Q: What does DFT (r2SCAN) give for tetragonal Y2BC2 [I4/mmm]?
A: The ρ_el-ph (T = 300 K, lowest-resistivity direction) is 15.36 micro-ohm cm.

Task: estimate the hybrid DFT (HSE06) result for monoclinic HfGe2O6 [C2/c].
Answer: atomic volume 14.1 Å³/atom